DFT results

| crystal | space group | case | theory | remark | result | experiment |
|---|---|---|---|---|---|---|
| TiHfSr2O6 | I4/m, no. 87 | (001)-plane biaxial strain: -1% | vdW-DF2 | - | energy relative to the unstrained cell 2.430 meV/atom; mean in-plane stress, positive in tension -2.833 GPa | - |
| Ni3Pd2Co3 | Pm, no. 6 | - | MACE-MPA-0 (machine-learned potential) | - | volume 12.2 Å³/atom | - |
| Al4Se3S | P3m1, no. 156 | - | PET-OMat-S+D3(BJ) (machine-learned potential) | - | energy of formation -0.71 eV/atom | - |
| InTbAs | P-6m2, no. 187 | - | PBEsol | - | calculated band gap 0.00 eV | - |
| TiNbCN | P4/mmm | - | rev-vdW-DF2 | without LO-TO splitting | top optical phonon 596 cm-1 | - |
| PbCaZrHfO6 | F-43m | - | PBE | - | lattice constant a 8.289 Å; density 7.150 g/cm³; mean distance to the nearest neighbour 2.239 Å | - |
| Sn2CdCa | P4/mmm, no. 123 | - | RPBE | - | density of states within about 0.2 eV of the Fermi level 0.402 states/eV per atom | - |
| Li3Fe3NbO8 | R-3m | +1.5% uniaxial strain along [0001], other dimensions held | PBE | doubtful | density of states within about 0.4 eV of the Fermi level 0.327 states/eV per atom; spin polarisation near the Fermi level -76.89 % | - |
| cubic barium titanate | Pm-3m, no. 221 | - | PBE | - | bulk modulus 162 GPa | bulk modulus 200 GPa (cubic perovskite) |
| Bi4NO4Br | C2/m, no. 12 | [010] axis strained uniaxially by -3% | PBEsol | - | energy relative to the unstrained cell 6.594 meV/atom; uniaxial stress, positive in tension -3.842 GPa | - |
| TiPrO3 | R-3c, no. 167 | (0001)-plane biaxial strain: +2% | PBE | - | calculated band gap 0.00 eV | - |
| AlGaN2 | P4/mmm | +1% uniaxial strain along [110], other dimensions held | PBE+D3(BJ) | - | energy relative to the unstrained cell 1.064 meV/atom; uniaxial stress, positive in tension 3.758 GPa | - |
| CdHg2Zn5Se8 | Pm | on the lattice of CdHg2Zn5S8 | PBE | - | hole mass (harmonic mean over directions) 0.266 m_e | - |
| Cd2MgS2Se | P3m1, no. 156 | - | PBEsol | - | lattice constant a 4.142 Å; lattice constant c 10.11 Å; density 4.336 g/cm³; mean distance to the nearest neighbour 2.499 Å | - |
| HfSnS2Se2 | P3m1 | -1.5% biaxial strain in the (0001) plane | GW (G0W0@PBE) | - | calculated band gap 1.06 eV | - |
| NdPt2Si2 | I4/mmm | - | PBEsol | - | density 11.44 g/cm³; mean distance to the nearest neighbour 2.559 Å; lattice constant a 4.105 Å; lattice constant c 10.17 Å; mean distance from the Pt site to its 4 nearest neighbours 2.461 Å | - |